First-principles data

| formula | symmetry | functional | calculated Eg [eV] | measured |
|---|---|---|---|---|
| V2O3F3 | No. 1 | r2SCAN+U | 1.48 | - |
| MnP5O15 | No. 11 | r2SCAN+U+rVV10 | 0.86 | - |
| RbSCN | No. 62 | r2SCAN+rVV10 | 4.45 | - |
| AgLuP2S6 | No. 163 | HSE06 hybrid DFT | 3.29 | - |
| NpRh2Na2S6 | No. 12 | r2SCAN meta-GGA | 0.87 | - |
| LaSe2H2Cl | No. 11 | HSE06 hybrid DFT | 3.06 | - |
| MoLi2O3 | No. 12 | HSE06 hybrid DFT | 1.50 | - |
| TaAmEu2O6 | No. 14 | HSE06 hybrid DFT | 1.15 | - |
| FrBi2Cl7 | Cmmm | HSE06 hybrid DFT | 2.57 | - |
| TiMnBa2O6 | No. 225 | r2SCAN+U | 1.74 | - |
| C12H16N2O4Se | No. 5 | r2SCAN+rVV10 | 4.26 | - |
| Be12Nb | No. 139 | r2SCAN meta-GGA | 0.00 | band gap = 0 eV (metallic, no gap) |